First-principles data

Calculations on a sheet of NbWS4 with PBEsol yield an electron work function of 5.95 eV. With PET-OMAD-S (machine-learned potential), we obtain for HfO2 (P4_2/nmc) a wavenumber of the lowest-lying optical phonon at the Brillouin zone centre (negative if imaginary) of 89.06 cm^-1.